Computed values

Task: estimate the r2SCAN on r2SCAN+rVV10 geometries result for a Cl atom (bonded to Si, and to Zn of the surface) of intact adsorbed Si2Cl6 on pristine am-InGaZnO4 surface (coverage 0.86 per nm²) (remark: one small patch, and a learned potential made the glass; at best metastable, as a reacted form is lower).
Answer: ground-state QTAIM charge of Cl -0.70 e, q_Bader(Cl) with the core hole (hole charge included) -0.03 e and adsorbate's uptake of Bader electrons in response to core ionisation (overstates the charge transfer) 0.18